Formula	Space group	System	Theory	Remark	Smallest-magnitude principal value of the ¹H hyperfine tensor [MHz]	¹H principal hyperfine coupling constant (intermediate in magnitude) [MHz]	Largest-magnitude principal value of the ¹H hyperfine tensor [MHz]
α-quartz SiO2	No. 154	complex formed by a Ga atom occupying a Si lattice site and a H interstitial defect, charge +1, spin 1/2, about C1 symmetry, nucleus: H with 1 O at 0.98 Å, part of the defect, 3.49 Å from the atom with the most spin	HSE06	HSE06, which gave the structure, may spread the hole too far	-1.15	-1.51	2.84